Simulation summary

* cubic AlN (F-43m), neutral H in an interstitial position, supercell of 54 atoms, under aluminum-rich conditions: MACE-MPA-0 (machine-learned potential) ΔEf 1.70 eV
* orthorhombic ZnGeN2(100) surface, slab thickness = 5.4 Å: HSE06@PBE electron affinity χ 3.78 eV
* ZnSiN2(11-20) surface (P3m1), slab thickness = 7.6 Å: PBEsol ionization energy 5.25 eV
* CdCl2 (P-4m2), Cu-on-Cd substitution, 1/8 substitution: HSE06 computed gap between the highest occupied and lowest unoccupied levels 2.491 eV, total spin magnetic moment of the cell 1 μB, largest atomic spin magnetic moment 0.698 μB
* Fe2PtPd (Pmmm), (110) surface, 8.7 Å film: SevenNet-0 (machine-learned potential) surface formation energy 1.19 J m-2
* Fe (I4/mmm), neutral H in an interstitial position, 32-atom supercell, elemental reference states: SevenNet-l3i5 (machine-learned potential) (remark: doubtful) ΔEf 0.40 eV
* CoNiSi2(110) surface (Pmc2_1), slab thickness = 11.0 Å: PBE average nearest-neighbor distance 2.254 Å, separation of the film's two opposite outermost atomic planes 9.601 Å, separation of the closest pair of atoms 2.214 Å
* MoWSi4 (Cmmm): PBEsol Voigt–Reuss–Hill shear modulus 195.3 GPa, Hill-averaged Young's modulus 455.2 GPa, Poisson's ratio (Voigt–Reuss–Hill average) 0.165, polycrystalline P-wave velocity 7.735 km/s, polycrystalline transverse sound velocity 4.899 km/s, θD from elastic constants 676.6 K